* rutile GeO2 [P42/mnm], Mo on Ge's site, charge 0, spin 1, about D2h symmetry, nucleus: Ge with 6 O at 1.88 to 1.90 Å, 3.45 Å from the atom with the most spin, mean of 4 alike: hybrid DFT (HSE06) ⁷³Ge quadrupolar coupling constant 14.0 MHz, η_EFG 0.09, atomic spin population (Voronoi partitioning) 0.004 electrons, s-orbital spin population in the atom's PAW sphere 0.003 electrons, integrated p spin density inside the atomic PAW sphere 0.002 electrons, d-orbital spin population in the atom's PAW sphere 0.001 electrons